Computed values

compound; space group; system; theory; remark; result
Bi1 O6 Sb2 Y6; Fmmm; -; MACE-MPA-0 (machine-learned potential); -; bulk modulus 82 GPa
orthorhombic Ba2SiO4; Pnma; Ga substituting for Si, 1 in 4; r2SCAN; -; substitutional energy 6.37 eV
Ag1 Al2 V1(110) slab; P4/mmm; 3.9-Å-thick slab; HSE12s; doubtful: it includes the strain energy of another functional's geometry; surface energy γ 1.52 J m⁻²
Sr3HfGe2O9; P-3m1; Bi substituting for Ge, 1 in 6; PBEsol; -; "total spin moment ms of the cell 0.926 μ_B; highest spin moment of any atom 0.140 μ_B"
Co1 Ge1 Sc2 Si1(010) slab; C2/m; 3.9-Å-thick slab; r2SCAN; -; surface energy γ 1.97 J m⁻²
Co1 Si1 Zr1(100) slab; Pnma; 12.8-Å-thick slab; vdW-DF-cx; doubtful: it includes the strain energy of another functional's geometry; surface energy γ 2.82 J m⁻²
As1 Mo2 S2(010) slab; P21/m; 9.5-Å-thick slab; r²SCAN+rVV10; -; DOS near EF (about ±0.2 eV) 0.339 states/eV per atom
CdZnSSe; R3m; neutral S vacancy (site 3 of 4), 48-atom cell, from the pure elements; PBEsol; -; formation energy 2.39 eV
Pt2 S1 Se7 Zr2; P3m1; Bi replacing Se (site 3 of 7), 1/21 substitution; LDA; -; DOS near EF (about ±0.4 eV) 0.272 states/eV per atom
Mo2 P4 Ta1 W1; P3m1; -; optB88-vdW; -; DOS near EF (about ±0.2 eV) 0.417 states/eV per atom
Al1 Ga1 S1 Se2; Cc; -; HSE06; -; "calculated widest gap in the density of states around EF 3.232 eV; calculated HOMO-LUMO gap 3.232 eV"
Ba2CPNBr2; Cm; -; vdW-DF3-opt2; doubtful: the cell and its end members may not have kept one structure; mixing enthalpy with respect to C2/m Ba2CN2Br2 and C2/m Ba2CP2Br2 25.63 meV atom⁻¹
Ti3AlC; R-3m; Ni substituting for Al, 1 in 7; PBEsol; -; substitutional energy 0.91 eV
Mg4Pd2GaAl; P-6m2; -; r2SCAN; -; formation energy per atom -0.51 eV atom⁻¹
Co3Pt2Al; P4/mmm; -; MACE-MPA-0 (machine-learned potential); -; bulk modulus 201 GPa
As1 Ba2 Mg1 Sb1(100) slab; Cmc21; 7.1-Å-thick slab; HISS+SOC; -; calculated minimum direct energy gap 1.018 eV